When Bi$_2$CoFeO$_6$ in Pmn2$_1$, orthorhombic is calculated with r2SCAN+U, the formation energy is -1.40 eV per atom.